DFT results

formula  space group  case  functional  remark  result
a-InGaO (In:Ga = 2:1)  -  In atom (neighbours O at 2.14, 2.17, 2.17, 2.22 and 2.38 Å; H at 1.89 Å; nearest metal Ga at 3.13 Å; 1.89 Å from the defect) at interstitial H (charge -1; as H on metal; nearest metals In at 1.9 Å, In at 2.3 Å, Ga at 3.0 Å, Ga at 3.1 Å and In at 3.2 Å)  r2SCAN meta-GGA  such values missed their lab check, which had only other elements; a learned potential made the glass; usually not the lowest form at this charge  quadrupole coupling C_Q of ¹¹⁵In 181 MHz; field-gradient asymmetry η 0.76
α-Al2O3  R-3c  Hf on Al's site next to a vacancy of O, in its lowest form at each charge  HSE06 hybrid DFT  the spin is unsure; not checked against measurements  transition level above valence band (0/-1) 6.57 eV; pressure coefficient of the transition level's height above the valence band (0/-1) 14 meV/GPa; pressure coefficient of the transition level's depth below the conduction band (0/-1) 37 meV/GPa
a-InGaZnO (In:Ga:Zn = 5:1:3)  -  O atom (bonded to 3 In and 1 Zn; 3.92 Å from the defect) at an O vacancy with one H 2.4 Å away (charge -1; as H on metal; the missing O was bonded to 2 In, 1 Ga and 1 Zn; the metals nearest to the vacant site are In at 1.5 Å, In at 1.8 Å, Zn at 2.6 Å, Ga at 2.9 Å and Zn at 3.7 Å)  r2SCAN meta-GGA  not checked against measurements; a learned potential made the glass; it may ionize in a larger cell; metals trap two of the electrons, and in HSE06 such forms are almost never as stable as charge +1; without the cell's charged background, about 0.2 eV higher per unit of positive charge; with the core hole its sign may differ  initial-state O 1s binding-energy shift (relative to its element's mean in the defect-free film) -0.18 eV; initial-state O 1s binding-energy shift (relative to the same atom without the defect) 0.01 eV
a-InGaO (In:Ga = 1:5)  -  O atom (neighbours Ga at 1.81 Å (which has 4 O), Ga at 1.91 Å (4 O), Ga at 2.01 Å (6 O); 3.63 Å from the defect) at an O vacancy (charge 0; the missing O was bonded to 3 Ga; nearest metals Ga at 1.4 Å, Ga at 1.8 Å, Ga at 2.2 Å, Ga at 3.4 Å and Ga at 3.4 Å)  r2SCAN with half a core hole  such values missed their lab check; a learned potential made the glass  shift of the onset of the O K-edge absorption (relative to the same atom without the defect) -0.07 eV; shift of the centroid of the O K-edge absorption (relative to the same atom without the defect) -0.17 eV
cubic Y2O3  Ia-3  Hf on Y's site next to N on O's site, in its lowest form at each charge  DD-r2SCAN  not checked against measurements  relaxation volume (charge -1, Fermi level at the valence band top) -2.2 Å³; relaxation volume (charge -1, Fermi level at the conduction band bottom) -6.9 Å³
rutile TiO2  P4_2/mnm, no. 136  Tc substitutional on Ti, charge -1, spin 1, about D2h symmetry, nucleus: O with 3 Ti at 1.93 to 1.99 Å, 5.39 Å from the atom with the most spin, mean of 4 alike  HSE06 hybrid DFT  -  isotropic ¹⁷O hyperfine coupling a -0.25 MHz; axial ¹⁷O hyperfine coupling b (A∥ = a + 2b) -0.17 MHz; net spin on the atom (in its Voronoi cell) 0.002 electrons; net p spin on the atom (in its PAW sphere) 0.001 electrons
Ru  P63/mmc  O-P pair (interstitial O and P on Ru's site), 96-site supercell, 1.67 Å apart, sharing no host neighbours, O beside 4 Ru  r2SCAN meta-GGA  -  change in the relaxation volume on pairing -3.4 Å³; largest displacement of a host atom 0.19 Å; Bader charge of O -1.27 e; shortest O-Ru distance 2.10 Å; Bader charge of P 0.55 e; shortest P-Ru distance 2.22 Å
single Mn adatom at an A step (with a square microfacet) of Os(0001)  -  -  transition-state theory on r2SCAN+rVV10  this method missed its lab check on barriers  rate per path of hopping along the step's foot (25 °C) 220 s⁻¹; rate per path of hopping along the step's foot (100 °C) 26000 s⁻¹; rate per path of hopping along the step's foot (250 °C) 6e+06 s⁻¹; rate per path of hopping along the step's foot (400 °C) 1.2e+08 s⁻¹